Calculated properties

Q: What does r²SCAN give for KLi2BO3 in Pmmn?
A: The elastic shear modulus is 20 GPa and the Young's modulus is 53 GPa.

Q: What does r²SCAN give for the (210) ordered inverse spinel Mg2TiO4 surface?
A: The γ_surf is 1.5 J/m2.

Q: What does r²SCAN+rVV10 give for BaLa5Te8 in I-4, tetragonal?
A: The K_0 is 51 GPa.

Q: What does r²SCAN+rVV10 give for CsCl2F in P4/mmm, tetragonal?
A: The elongation of the equilibrium crystal habit is 1.19, the flatness of the Wulff construction is 1, the fraction of the Wulff shape covered by the predominant {hkl} family is 49 %, the area-averaged γ of the equilibrium crystal shape (ECS) is 0.19 J/m2, the formation energy ΔE_f for a 5 nm crystallite is -1.573 eV/atom and the Wulff crystal sphericity is 0.90.

Q: What does r²SCAN+rVV10 give for the (10-13) α-Tl surface?
A: The γ_surf is 0.6 J/m2.
In experiments on Tl (phase not stated), the mean surface energy is 0.56 J/m² (553 K).

Task: estimate the r²SCAN+U result for Mn16TeO31 in Cm, monoclinic (remark: the magnetic order is undecided).
Answer: net magnetic moment μ 1.1 Bohr magnetons per atom

Task: estimate the the study of adsorption in HSE06+D4 (starting from r²SCAN's structures) result for the (010) σ-Ni2P2O7 surface in P21/c, monoclinic.
Answer: energy of adsorption of hydrogen from D4-corrected HSE06 1.40 eV

Task: estimate the r²SCAN result for the (311) Fe5Pd7 surface in C2/m, monoclinic.
Answer: γ_surf 1.6 J/m2

Q: What does r²SCAN+U, scaled to measurement give for Mg2Ge3O8 in C2/m, monoclinic?
A: The r2SCAN+U-derived photon energy of Mn(II) emission is 1.77 eV.

Q: What does r²SCAN+rVV10 give for Ba3Zr2O7 in I4/mmm?
A: The E_form is -3.5 eV/atom.

Task: estimate the r²SCAN result for the (100) Ca4Sb2S surface in I-42d, tetragonal (remark: may be polar).
Answer: γ_surf 0.9 J/m2

Task: estimate the r²SCAN result for Zr8H in P3m1, trigonal (no spin).
Answer: cell volume per atom 21 Å³/atom

Task: estimate the r²SCAN, against HSE06's band edges result for the point defect Cd_Ga in ordered Ga0.25Al0.75P in P-43m, cubic.
Answer: donor CTL below the CB minimum 2.15 eV, acceptor ionisation energy (E_A − E_V) 0.24 eV and min(E_T − E_V, E_C − E_T) for the deepest defect level 0.24 eV

Q: What does HSE give for Zn3CoFe8O16 in P-4m2, tetragonal?
A: The cell volume per atom is 11 Å³/atom.

Task: estimate the r²SCAN result for CaMgPb in Pnma, orthorhombic.
Answer: net magnetic moment μ 0.0 Bohr magnetons per atom

Task: estimate the r²SCAN+rVV10 result for Na3AlTe3 in P21/c, monoclinic.
Answer: volumetric mass density 3.72 g/cm³, ΔE vs. competing phases -20 meV/atom and cohesive energy E_c 3.05 eV/atom